## GaN, F_N, 1×10²⁰ cm⁻³ neutral defects, fluorine relaxed off-site into a vacancy–interstitial-like configuration, averaged over crystal directions
r²SCAN + T-matrix and Boltzmann transport results
remark: this method missed its lab check; rough, as an atom is too loosely held to be harmonic
lattice thermal conductivity at 200 K: 99.1 W/(m K)
lattice thermal conductivity at 400 K: 63.6 W/(m K)
lattice thermal conductivity at 600 K: 49.1 W/(m K)

## diamond-cubic Ge (Fd-3m), Ta on Ge's site, charge -1, 2 unpaired electrons, no free-carrier scattering, 1e20 defects/cm³
HSE06 (partly with r²SCAN force constants) + T-matrix and Boltzmann transport results
remark: the same calculation in r2SCAN missed its lab check on dopants that give free carriers; leaves out scattering by the defect's spin or reorientation; from a small supercell, whose images affect the defect strongly
lattice thermal conductivity at 200 K: 48.6 W/(m K)
lattice thermal conductivity at 400 K: 28.4 W/(m K)
lattice thermal conductivity at 600 K: 20.3 W/(m K)

## 4H-SiC, Cr_Si, 4H crystal, h site of the Si sublattice, uncharged defects, spin 2S = 2, n_def = 1×10²⁰ cm⁻³, mean over all directions
HSE06 (partly with r²SCAN force constants) + T-matrix and Boltzmann transport results
remark: the same calculation in r2SCAN missed its lab check; leaves out scattering by the defect's spin or reorientation; from a small supercell, whose images affect the defect strongly
lattice thermal conductivity at 200 K: 476 W/(m K)
lattice thermal conductivity at 400 K: 186 W/(m K)
lattice thermal conductivity at 600 K: 121 W/(m K)

## α-Al₂O₃, Nᵢ, charge state -3, free-carrier scattering neglected, defect concentration 1 × 10²⁰ cm⁻³, directionally averaged
HSE06 (partly with r²SCAN force constants) + T-matrix and Boltzmann transport results
remark: the same calculation in r2SCAN missed its lab check on dopants that give free carriers; the defect's scattering is probably a little low
lattice thermal conductivity at 200 K: 44.5 W/(m K)
lattice thermal conductivity at 400 K: 20.1 W/(m K)
lattice thermal conductivity at 600 K: 13.9 W/(m K)

## BN (F4̄3m), As_B, 1×10²⁰ cm⁻³ of defects in the +2 charge state, neglecting phonon-carrier scattering
PBEsol (partly with r²SCAN force constants) + T-matrix and Boltzmann transport results
remark: the same calculation in r2SCAN missed its lab check on dopants that give free carriers; the defect's scattering is probably a little low; from a small supercell, whose images affect the defect strongly
lattice thermal conductivity at 200 K: 517 W/(m K)
lattice thermal conductivity at 400 K: 313 W/(m K)
lattice thermal conductivity at 600 K: 265 W/(m K)

## ZnInGaO₄ (R3m), Cr_Ga, ordered cell, q = +1, 2 unpaired spins, no phonon-electron scattering, n_def = 1e20 cm⁻³, isotropic average
HSE06 (partly with r²SCAN force constants) + T-matrix and Boltzmann transport results
remark: the same calculation in r2SCAN missed its lab check on dopants that give free carriers; the defect's scattering is probably a little low; leaves out scattering by the defect's spin or reorientation; the real, disordered material conducts heat much less well
lattice thermal conductivity at 200 K: 42.0 W/(m K)
lattice thermal conductivity at 400 K: 17.2 W/(m K)
lattice thermal conductivity at 600 K: 10.8 W/(m K)

## AlN, Zr_Al, charge state +1, free-carrier scattering neglected, defect concentration 1 × 10²⁰ cm⁻³, directionally averaged
r²SCAN + T-matrix and Boltzmann transport results
remark: this method missed its lab check on dopants that give free carriers; the defect's scattering is probably a little low
lattice thermal conductivity at 200 K: 198 W/(m K)
lattice thermal conductivity at 400 K: 111 W/(m K)
lattice thermal conductivity at 600 K: 79.3 W/(m K)

## β-Ga₂O₃ (C2/m), O vacancy, orientation-averaged, tetracoordinated oxygen site, charge-neutral, 1×10²⁶ defects/m³
PBEsol (partly with r²SCAN force constants) + T-matrix and Boltzmann transport results
remark: the same calculation in r2SCAN missed its lab check; a lower structure may have been missed; this charge state may not be the stable one
lattice thermal conductivity at 200 K: 21.0 W/(m K)
lattice thermal conductivity at 400 K: 10.5 W/(m K)
lattice thermal conductivity at 600 K: 7.11 W/(m K)

## zinc-blende InP (F-43m), Zr on In's site, charge +1, no free-carrier scattering, 1e20 defects/cm³
PBEsol (partly with r²SCAN force constants) + T-matrix and Boltzmann transport results
remark: the same calculation in r2SCAN missed its lab check on dopants that give free carriers; the defect's scattering is probably a little low
lattice thermal conductivity at 200 K: 31.9 W/(m K)
lattice thermal conductivity at 400 K: 17.9 W/(m K)
lattice thermal conductivity at 600 K: 12.1 W/(m K)

## beta-Si₃N₄, Cr_Si, charge q = 0, 2S = 2, n_def = 1×10²⁰ cm⁻³, direction-averaged
HSE06 (partly with r²SCAN force constants) + T-matrix and Boltzmann transport results
remark: the same calculation in r2SCAN missed its lab check; leaves out scattering by the defect's spin or reorientation; this method makes the pure crystal's conductivity far too high
lattice thermal conductivity at 200 K: 161 W/(m K)
lattice thermal conductivity at 400 K: 82.9 W/(m K)
lattice thermal conductivity at 600 K: 57.3 W/(m K)

## C (Fd-3m), F on C's site, charge -1, 2 unpaired electrons, no free-carrier scattering, 1e20 defects/cm³
HSE06 (partly with r²SCAN force constants) + T-matrix and Boltzmann transport results
remark: the same calculation in r2SCAN missed its lab check on dopants that give free carriers; leaves out scattering by the defect's spin or reorientation; from a small supercell, whose images affect the defect strongly
lattice thermal conductivity at 200 K: 1280 W/(m K)
lattice thermal conductivity at 400 K: 541 W/(m K)
lattice thermal conductivity at 600 K: 457 W/(m K)

## monoclinic ZrO₂ (P2₁/c), Zn_Zr, charge state -2, free-carrier scattering neglected, defect concentration 1 × 10²⁰ cm⁻³, directionally averaged
PBEsol (partly with r²SCAN force constants) + T-matrix and Boltzmann transport results
remark: the same calculation in r2SCAN missed its lab check on dopants that give free carriers; the defect's scattering is probably a little low; the host's anharmonic force constants fit less well than usual
lattice thermal conductivity at 200 K: 11.9 W/(m K)
lattice thermal conductivity at 400 K: 6.64 W/(m K)
lattice thermal conductivity at 600 K: 4.82 W/(m K)

## monoclinic HfO₂ (P2₁/c), H_O, H displaced from the 3-coordinated O site on relaxation, 1×10²⁰ defects per cm³ of charge -1, orientation average, excluding phonon scattering by free carriers
HSE06 (partly with r²SCAN force constants) + T-matrix and Boltzmann transport results
remark: the same calculation in r2SCAN missed its lab check on dopants that give free carriers; the defect's scattering is probably a little low; the change in the bonds probably reaches beyond the atoms calculated; the host's anharmonic force constants fit less well than usual; rough, as an atom is too loosely held to be harmonic
lattice thermal conductivity at 200 K: 13.9 W/(m K)
lattice thermal conductivity at 400 K: 7.69 W/(m K)
lattice thermal conductivity at 600 K: 5.51 W/(m K)

## GaSb, H_Sb, defect charge -2, off-center H resembling an interstitial next to a vacancy, scattering by free carriers excluded, 1e20 defects per cm³
r²SCAN + T-matrix and Boltzmann transport results
remark: this method missed its lab check on dopants that give free carriers; the defect's scattering is probably a little low; rough, as an atom is too loosely held to be harmonic
lattice thermal conductivity at 200 K: 10.7 W/(m K)
lattice thermal conductivity at 400 K: 7.18 W/(m K)
lattice thermal conductivity at 600 K: 5.54 W/(m K)

## GaAs, Ti_Ga, 1×10²⁰ cm⁻³ of defects in the +1 charge state, neglecting phonon-carrier scattering
PBEsol (partly with r²SCAN force constants) + T-matrix and Boltzmann transport results
remark: the same calculation in r2SCAN missed its lab check on dopants that give free carriers; the defect's scattering is probably a little low; from a small supercell, whose images affect the defect strongly
lattice thermal conductivity at 200 K: 30.6 W/(m K)
lattice thermal conductivity at 400 K: 17.1 W/(m K)
lattice thermal conductivity at 600 K: 11.9 W/(m K)

## cubic BAs, N_As, 1 × 10²⁰ neutral defects per cubic centimeter
r²SCAN + T-matrix and Boltzmann transport results
remark: this method missed its lab check
lattice thermal conductivity at 200 K: 300 W/(m K)
lattice thermal conductivity at 400 K: 180 W/(m K)
lattice thermal conductivity at 600 K: 139 W/(m K)

## zinc-blende AlP (F-43m), Si on Al's site, charge +1, no free-carrier scattering, 1e20 defects/cm³
r²SCAN + T-matrix and Boltzmann transport results
remark: this method missed its lab check on dopants that give free carriers; the defect's scattering is probably a little low
lattice thermal conductivity at 200 K: 148 W/(m K)
lattice thermal conductivity at 400 K: 64.2 W/(m K)
lattice thermal conductivity at 600 K: 40.5 W/(m K)

## AlAs, P_As, 1 × 10²⁰ neutral defects per cubic centimeter
HSE06 (partly with r²SCAN force constants) + T-matrix and Boltzmann transport results
remark: the same calculation in r2SCAN missed its lab check
lattice thermal conductivity at 200 K: 94.6 W/(m K)
lattice thermal conductivity at 400 K: 48.7 W/(m K)
lattice thermal conductivity at 600 K: 32.2 W/(m K)

## wurtzite BeO, Si_Be, neutral defects, 1 × 10²⁰ cm⁻³, directionally averaged
HSE06 (partly with r²SCAN force constants) + T-matrix and Boltzmann transport results
remark: the same calculation in r2SCAN missed its lab check
lattice thermal conductivity at 200 K: 159 W/(m K)
lattice thermal conductivity at 400 K: 117 W/(m K)
lattice thermal conductivity at 600 K: 90.1 W/(m K)